Formula	Space group	System	Method	Remark	Result
BN	F-43m, cubic	As replacing N, q = +2	hybrid DFT (HSE06)	rough, as its electronic state depends on the k-points; the force constants are rough	As self-force constant along the softest principal axis 21.0 eV/Å²; on-site force constant of As along the intermediate principal axis 46.0 eV/Å²; on-site spring constant k_max of arsenic in the direction of greatest stiffness 46.0 eV/Å²
bare (100) face of W	-	one impact of a neutral 25 eV He atom, 0° off-normal, 0 K slab, initial line of flight 0.77 Å from W in the top layer and 1.23 Å from W at z = 1.5 Å, depth z positive into the slab from the outermost host atom	r2SCAN molecular dynamics	one trajectory, not a mean	projectile's kinetic energy 37.8 fs into the simulation 21.59 eV
amorphous InGaZnO4 (cooled at 270 K/ps)	-	O atom (of a hydroxyl; neighbours Zn at 2.05 Å (which has 4 O), In at 2.22 Å (5 O), In at 2.25 Å (6 O); H at 0.966 Å; 0.97 Å from the defect) at interstitial H (charge +1; as a hydroxyl; nearest metals Zn at 2.5 Å, In at 2.8 Å, In at 2.8 Å, Ga at 3.0 Å and In at 3.1 Å)	HSE06 ΔSCF on r2SCAN geometries	a learned potential made the glass; without the cell's charged background, about 0.2 eV higher per unit of positive charge	core-electron binding energy shift ΔCEBE of O 1s from the O mean in the defect-free film 1.83 eV
Nb	Im-3m	interstitial C, most stable site, C next to 6 Nb	DFT (r2SCAN)	-	energy quantum of the softest of the three localised carbon vibrations with the host held fixed 63 meV; ħω_2 of C in the frozen host (ω1 ≤ ω2 ≤ ω3) 63 meV; ħω_max of the three C modes (fixed host) 91 meV
product-side complex on the gas-phase ligand-exchange pathway from HfF4 + TiCl4 to HfClF3 + TiCl3F	-	2S+1 = 1	ωB97M-V//ωB97X-D3(BJ)	not checked against measurements	enthalpy at 298 K with respect to the infinitely separated reactants -60.2 kJ mol⁻¹
isolated neutral Mg–Cs atom pair	-	lowest-energy state found, zero impact parameter, as a function of c.m. collision energy	scalar-relativistic Hartree-Fock	not checked against measurements	apsis of the collision at 1000 eV 0.543 angstrom; apsis of the collision at 3000 eV 0.3622 angstrom
Pt2Sn3	P63/mmc, hexagonal	r2SCAN-relaxed structure	PBEsol + Boltzmann transport with a constant mean free path	not checked against measurements	transverse ordinary magnetoresistance Δρ/ρ0 (three-axis mean, B × mean free path = 100 T·nm) 1.6 %; transverse ordinary magnetoresistance Δρ/ρ0 (three-axis mean, B × mean free path = 1000 T·nm) 43 %; longitudinal orbital magnetoresistance Δρ/ρ at Bℓ = 100 T nm, averaged over three axes 0.66 %; longitudinal orbital magnetoresistance Δρ/ρ at Bℓ = 1000 T nm, averaged over three axes 9.4 %
*SiBrI2 → *SiBrI + *I on NbSi2(10-12) (Si-terminated)	-	-	harmonic transition-state theory on optB88-vdW//rev-vdW-DF2	the same calculation in rev-vdW-DF2 missed its lab check on barriers	log10 kf(200 °C) in s⁻¹ 11.7; log10 kf(300 °C) in s⁻¹ 11.9; log10 kf(400 °C) in s⁻¹ 12.0; log10 of the reverse rate coefficient in s⁻¹ per surface site at 300 °C, for unit coverages of the reacting species 7.9
CH2CO(a) → CHCO(a) + H(a) on the Ru(10-15) facet	-	-	harmonic transition-state theory on optB88-vdW//rev-vdW-DF2	the same calculation in rev-vdW-DF2 missed its lab check on barriers	log10 kf(200 °C) in s⁻¹ 8.3; log10 kf(300 °C) in s⁻¹ 9.1; log10 kf(400 °C) in s⁻¹ 9.7; log10 of the reverse rate coefficient in s⁻¹ per surface site at 300 °C, for unit coverages of the reacting species 4.9; log10 γ at 300 °C, γ = reaction probability per gas-surface collision 0.0
amorphous In-Ga-Zn oxide (In:Ga:Zn = 10:1:1)	-	O atom (neighbours In at 2.11 Å (which has 5 O), In at 2.15 Å (5 O), In at 2.18 Å (6 O), In at 2.35 Å (6 O)), defect-free, quenched sample 4, 1 eV broadening, energy scale calibrated to ZnO's measured peak	r2SCAN with a full core hole	not checked against measurements; a learned potential made the glass	O K-edge XAS peak cross-section (1st of 3 peaks) 0.89 Mb; oxygen K-edge photoabsorption cross section at peak 2 of 3 0.64 Mb; oxygen K-edge X-ray absorption cross section at peak 3 of 3 0.81 Mb
amorphous SiO2 with 4.1 OH/nm²	-	MoO2Cl2 adsorbed on a full inhibitor layer of trimethoxy(propyl)silane (bound by Si(nPr)(OMe)3 + H* → SiC5H13O2* + CH4O; 2.8 per nm²), supercell area of 1.45 nm²	ωB97M-V//r2SCAN+rVV10	not checked against measurements; one patch of a glass that a learned potential made; the slab has a lower form	ΔE_ads for the molecularly adsorbed state (negative = stable) -0.46 eV
amorphous In-Ga-Zn oxide (In:Ga:Zn = 5:1:6)	-	In atom (bonded to 5 O; 3.86 Å from the defect) at an O vacancy (charge 0; the missing O was bonded to 1 In and 3 Zn; nearest metals In at 1.5 Å, Zn at 1.8 Å, Zn at 1.9 Å, Zn at 2.6 Å and Zn at 3.0 Å)	LAK on r2SCAN geometries	such values missed their lab check, which had only other elements; a learned potential made the glass	quadrupole coupling constant C_Q of ¹¹⁵In 256 MHz
HF attack on a Si(OSiH3)F2-OSiH3 cluster representing SiO2 with Si–O bond rupture in aqueous medium	-	associative attack at 1 molar etchant, with 3 more water molecules included explicitly	PBE0-D3(BJ)/SMD//B3LYP-D4	this method missed its lab check; in ωB97M-V/SMD it lies below a neighboring minimum, so is no barrier from that side	relative Gibbs energy of TS2 (hydrogen transfer, 25 °C, separated reactants as zero) 37.2 kJ mol⁻¹
gas-phase reaction SiCl2(CH3)2 → SiCl2(CH2)(CH3) + H	-	-	r2SCAN+rVV10//PBE0-D3(BJ)	not checked against measurements	298 K enthalpy of reaction 409.2 kJ mol⁻¹
breaking of the gallium–oxygen bond by HCl in water in the Ga(OH)2(H2O)–OSn(OH)3 cluster model of indium, gallium, zinc or tin oxide (for example IGZO or ITO)	-	pathway with the new ligand coordinating to the metal first, 3 additional explicit waters, preformed etchant complex at 1 mol/L	ωB97M-V/SMD//B3LYP-D4	this method missed its lab check; the vibrations don't confirm a saddle; the metal has fewer neighbors than in many solids, so may react far more easily than its film; the metal may hold too few waters; ωB97M-V's barriers on metals are below measured ones; forms with a further bridge, which can be much lower, were left out	effective activation Gibbs energy at 25 °C (maximum rise above the lowest preceding minimum, reactants included) 22.5 kJ mol⁻¹; per-bond log10 TST rate (rate in s⁻¹) for 1 M preassociated etchant at T = 25 °C 8.8
CaCu5-type LaCu5	P6/mmm	(0001) top surface, current in that plane and perpendicular to [11-20], single crystal with fully diffuse surfaces	r2SCAN + a Boltzmann size-effect model	not checked against measurements; its bulk resistivity comes from a calculation that missed its lab check; the phonons aren't converged	resistivity of a 5 nm wide square wire at 295 K 60.8 μΩ-cm; resistivity of a 10 nm wide square wire at 295 K 47.0 μΩ-cm; resistivity of a 20 nm wide square wire at 295 K 40.0 μΩ-cm
CH2C(O)CC(C)O on Mo(321)	-	-	rev-vdW-DF2	-	shortest adsorbate-to-substrate C–Mo bond distance 2.11 angstrom; shortest adsorbate-to-substrate O–Mo bond distance 2.14 angstrom; shortest adsorbate-to-substrate H–Mo bond distance 2.07 angstrom; largest C-C bond length inside the adsorbate 1.47 angstrom; d_max(C-O) within the adsorbate 1.40 angstrom; d_max(C-H) within the adsorbate 1.15 angstrom
gas-phase reaction GeH3(NEtMe) → GeH4 + MeN=CHMe	-	-	r2SCAN-D4//PBE0-D3(BJ)	not checked against measurements	molar enthalpy of reaction, Δ_rH_m, at 298 K 63.4 kJ mol⁻¹
hydroxylated (-111) face of monoclinic-phase HfO2 bearing 2.3 terminal and 2.3 bridging OH groups per square nanometer	-	surface O atom (bonded to 2 H and Hf; donating an H bond to O; 0.1 Å above the adsorbate-free surface's top heavy atom) beside reacted ZrCl4 (split into Cl3Zr (on Hf and O) and Cl (on Hf)), adsorbate coverage of 0.76 per nm²	PBEsol ΔSCF on r2SCAN+rVV10 geometries	its lab check passed, but had no case like this; other products may be lower	BE(O 1s) relative to E_vac of the surface prior to adsorption (single-line experimental calibration) 538.65 eV; O 1s chemical shift referenced to the substrate's own O 1s line 3.30 eV
an isolated pair of neutral Mg and Bi atoms	-	lowest electronic state found, spin-unrestricted	scalar-relativistic Hartree-Fock	unlike r2SCAN's	net number of unpaired electrons at 2.2 Å 3; net number of unpaired electrons at 2.4 Å 3
gas-phase reaction Ag(OEt) → AgH + MeCHO	-	-	transition-state theory on CCSD(T)//PBE0-D3(BJ)	not checked against measurements	log10(k∞/s⁻¹) at 200 °C 0.7; log10(k∞/s⁻¹) at 300 °C 2.9; log10(k∞/s⁻¹) at 400 °C 4.5
isolated neutral Fe–W atom pair	-	lowest state found, E(AB) − E(A) − E(B)	scalar-relativistic ωB97M-V	not checked against measurements; lacks spin-orbit coupling, which matters here	interaction potential at an internuclear distance of 1.6 Å 3.249 eV; interaction potential at an internuclear distance of 1.8 Å 0.318 eV; interaction potential at an internuclear distance of 2 Å -0.751 eV
SrRh2Ge2	I4/mmm, tetragonal	r2SCAN-relaxed structure	PBEsol + Boltzmann transport with a constant mean free path	the same calculation in r2SCAN missed its lab check; the mean Hall coefficient's sign depends on the scattering that is assumed	weak-field ordinary Hall coefficient at 295 K with the magnetic field along the a axis 2.69 ×10⁻¹⁰ m³/C; RH (ordinary, B → 0, B ∥ c, T = 295 K, negative if electron-like) -9.69 ×10⁻¹⁰ m³/C; ordinary Hall coefficient R0 in the weak-field limit at 295 K, averaged over directions (negative for electron-like carriers) -1.44 ×10⁻¹⁰ m³/C
SiCl3N(CH3)2 adsorbed on the (111) facet of CoSi2 with Si as the terminating layer	-	-	optB88-vdW//rev-vdW-DF2	the same calculation in rev-vdW-DF2 missed its lab check on binding energies	harmonic ΔG_ads at 200 °C, 10 Pa 0.59 eV; harmonic ΔG_ads at 300 °C, 10 Pa 0.86 eV; harmonic ΔG_ads at 400 °C, 10 Pa 1.13 eV